Computed values

* In2GaAlN4 (Pm): LAK (remark: doubtful: it includes the strain energy of another functional's geometry) energy of mixing from Ga3AlN4 and In3AlN4 in the Pm structure -1.341 meV/atom